Task: estimate the PBEsol result for Rh substituting for V in B-V2O5 (space group C2/c) (12.5% Rh).
Answer: net spin magnetization integrated over the cell 2 μ_B and largest single-site spin moment (m_max) 0.697 μ_B

Task: estimate the AM05 result for a neutral interstitial Li atom in Zr₃GeO₈ (space group I-42m, #121) (periodic cell with 24 atoms) (remark: doubtful: the moment doesn't fit the electron count, so bands are partly filled on this k-mesh).
Answer: net spin magnetization integrated over the cell 0.892 μ_B and largest single-site spin moment (m_max) 0.195 μ_B

Q: What does HSE06 give for a neutral Ba monovacancy in Ba₂ZrMoO₆ (space group I4/mmm, #139) (periodic cell with 30 atoms) (remark: doubtful)?
A: The net spin magnetization integrated over the cell is 0.000 μ_B and the largest single-site spin moment (m_max) is 1.558 μ_B.

Q: What does N12 give for S on the Cl site in Rb₂KRhCl₆ (space group P-3m1, #164) (1 of 18 replaced)?
A: The net spin magnetization integrated over the cell is 1 μ_B and the largest single-site spin moment (m_max) is 0.419 μ_B.

Q: What does PBEsol give for a neutral O interstitial in Y₆IrO₁₂ (space group R-3, #148) (periodic cell with 38 atoms)?
A: The net spin magnetization integrated over the cell is 6 μ_B and the largest single-site spin moment (m_max) is 1.281 μ_B.

Task: estimate the r2SCAN+rVV10 result for S substituting for Br (next to 2 Ge and 1 Mn) in Mn2GeBr6 (space group C2/m) (1 in 24).
Answer: net spin magnetization integrated over the cell 39 μ_B and largest single-site spin moment (m_max) 4.599 μ_B

Task: estimate the LDA result for P on the Se site (next to 2 Pt and 1 Te) in Pt₂SSe₂Te (space group P2₁, #4) (x_P = 6.25%) (remark: doubtful: the moment doesn't fit the electron count, so bands are partly filled on this k-mesh).
Answer: net spin magnetization integrated over the cell 0.657 μ_B and largest single-site spin moment (m_max) 0.191 μ_B

Q: What does PBEsol give for Ba on the Rb site in Rb₂KVOF₅ (space group I4mm, #107) (1 of 6 replaced)?
A: The net spin magnetization integrated over the cell is 4 μ_B and the largest single-site spin moment (m_max) is 1.374 μ_B.

Q: What does r2SCAN0 give for a neutral interstitial Cu atom in tetragonal CsAgCl₂ (periodic cell with 32 atoms) (remark: doubtful)?
A: The net spin magnetization integrated over the cell is 1 μ_B.

Q: What does PBEsol give for C on the N site in YTiNO₂ (space group I2₁2₁2₁, #24) (1 of 8 replaced)?
A: The net spin magnetization integrated over the cell is 1 μ_B and the largest single-site spin moment (m_max) is 0.333 μ_B.

Q: What does LDA give for a neutral S vacancy (site 2 of 2) in ZrSSe (space group Pmn21) (24-atom cell) (remark: doubtful: the moment doesn't fit the electron count, so bands are partly filled on this k-mesh)?
A: The net spin magnetization integrated over the cell is 1.682 μ_B and the largest single-site spin moment (m_max) is 0.204 μ_B.

Q: What does PBEsol give for Bi on the Sn site in ilmenite CdSnO₃ (1 of 8 replaced) (remark: doubtful)?
A: The net spin magnetization integrated over the cell is 0.481 μ_B and the largest single-site spin moment (m_max) is 0.068 μ_B.

Q: What does PBEsol give for Cr substituting for Si in Bi4Si3O12 (space group I-43d) (1 in 6)?
A: The net spin magnetization integrated over the cell is 2 μ_B and the largest single-site spin moment (m_max) is 1.708 μ_B.

Task: estimate the PBEsol result for a neutral Sn monovacancy in SnGe₃Si₂N₈ (space group R-3m, #166) (periodic cell with 56 atoms) (remark: doubtful: the moment doesn't fit the electron count, so bands are partly filled on this k-mesh).
Answer: net spin magnetization integrated over the cell 3.408 μ_B and largest single-site spin moment (m_max) 0.308 μ_B

Q: What does TASK give for a neutral Sb monovacancy in Al₅As₄Sb (space group Cm, #8) (periodic cell with 50 atoms)?
A: The net spin magnetization integrated over the cell is 0.996 μ_B and the largest single-site spin moment (m_max) is 0.093 μ_B.

Q: What does LDA give for In on the Mg site (4-fold site) in RbMg₄Sb₃ (space group R-3m, #166) (1 of 16 replaced) (remark: doubtful)?
A: The net spin magnetization integrated over the cell is 0.004 μ_B and the largest single-site spin moment (m_max) is 0.001 μ_B.